Computed values

r²SCAN run on Mg₂NaKH₂F₄ [Immm, #71], (010) surface plane finished: γ_surf = 0.54 J m⁻²
r²SCAN run on Sr3CaAl2Ir2SbAsO6 [P4mm] finished: density = 7.07 g cm⁻³, formation energy ΔEcp relative to the most competing phases = 80 meV/atom, E_coh = 5.57 eV per atom, DOS at EF = 0.18 per eV per atom
r²SCAN run on Zn₂HgMgS₄ [I-42m, #121], (001) surface plane finished: γ_surf = 0.69 J m⁻²
r²SCAN run on Al₂Tc₂HfSc₃ [Pn-3m, #224] finished: G = 52 GPa, Young modulus = 138 GPa
HSE06 run on Al₃Be₂BS₈ [C2, #5] finished: computed min. direct gap = 3.52 eV
r²SCAN run on CuGdO₂ [I4₁/amd, #141] finished: heat of formation = -2.41 eV per atom
G0W0 from r2SCAN run on ThP [Fm-3m] finished: hot-electron lifetime at 2 eV (G0W0) = 8.9 fs, G0W0 electron inelastic mean free path at 2 eV = 1.5 nm, G0W0 electron inelastic mean free path at 5 eV = 0.4 nm, hot-hole lifetime at 2 eV (G0W0) = 13.8 fs, inelastic scattering length of holes at 2 eV in the G0W0 approximation = 5.5 nm
r²SCAN run on TiZr₇Zn₈N₁₆ [Pm, #6] finished: ε∞ (r2SCAN) = 6.75
r2SCAN, quasi-harmonic to first order run on Mg₄P₆N₁₂Te [I-43m, #217] finished: direction-averaged linear expansion coefficient αL(300 K) computed with the r2SCAN functional = 2.5 10⁻⁶/K, average linear thermal expansion coefficient from 300 to 1000 K calculated with r2SCAN = 4.1 10⁻⁶/K, mode-averaged Grüneisen parameter at 300 K calculated with the r²SCAN functional = 0.60, (∂P/∂T)_V at 300 K (r2SCAN) = 1.14 MPa/K
G0W0 from r2SCAN run on SnTe₃O₈ [Ia-3, #206], start: r²SCAN finished: min. Eg^dir (G0W0, r2SCAN start) = 5.49 eV, Eg,dir − Eg (G0W0 on r2SCAN) = 0.00 eV
r2SCAN+rVV10 run on HgSeS [P2₁3, #198] finished: net magnetization = 0.00 μB per atom
r2SCAN+rVV10 run on Ta₄PdCs₆Cl₄F₂₄ [P-1, #2] finished: net magnetization = 0.00 μB per atom